Pt3Zn2 (space group R-3m); LDA; density of electronic states g(E) within roughly 0.2 eV on either side of the Fermi level 0.508 states/eV per atom
MnCo4Ga5 (space group P4/mmm), (110) surface, 7.9 Å film; r²SCAN; density of electronic states g(E) within roughly 0.2 eV on either side of the Fermi level 0.485 states/eV per atom; spin polarisation of the electronic states near the Fermi level -23.33 %; max. atomic spin moment ms 4.026 μB
NbZrN(110) surface (space group P4/nmm, #129), 9.3 Å film; r²SCAN; density of electronic states g(E) within roughly 0.2 eV on either side of the Fermi level 0.558 states/eV per atom
Cu2V3(001) surface (space group I4/mmm, #139), 6.9 Å film; GGA-PBEsol; density of electronic states g(E) within roughly 0.2 eV on either side of the Fermi level 1.276 states/eV per atom
La3IrAu (space group Cmcm), (110) surface, 11.9 Å film; r²SCAN; density of electronic states g(E) within roughly 0.2 eV on either side of the Fermi level 0.930 states/eV per atom
Al4AuPtBa2(010) surface (space group Amm2, #38), 10.7 Å film; r²SCAN+SOC; density of electronic states g(E) within roughly 0.2 eV on either side of the Fermi level 0.530 states/eV per atom
Co2Mn(001) surface (space group Cmcm, #63), 3.9 Å film; PBEsol+SOC; density of electronic states g(E) within roughly 0.2 eV on either side of the Fermi level 1.462 states/eV per atom; max. atomic spin moment ms 1.115 μB; maximum on-site orbital magnetic moment (absolute value) 0.050 μB
In2Sc6O (space group Fm-3m, #225); SG4; density of electronic states g(E) within roughly 0.2 eV on either side of the Fermi level 1.080 states/eV per atom
Ni3PtCo2 (space group Amm2, #38); HSE; density of electronic states g(E) within roughly 0.2 eV on either side of the Fermi level 0.338 states/eV per atom; spin polarisation of the electronic states near the Fermi level -35.02 %; max. atomic spin moment ms 2.168 μB
Y3CBi(10-10) surface (space group P63/mmc, #194), 5.8 Å film; HSEsol; density of electronic states g(E) within roughly 0.2 eV on either side of the Fermi level 0.408 states/eV per atom
SnRuLa3(010) surface (space group P21/m, #11), 3.6 Å film; r²SCAN; density of electronic states g(E) within roughly 0.2 eV on either side of the Fermi level 1.200 states/eV per atom
SrLa2 (space group P-3m1), (10-11) surface, 9.3 Å film; r²SCAN+D4; density of electronic states g(E) within roughly 0.2 eV on either side of the Fermi level 1.639 states/eV per atom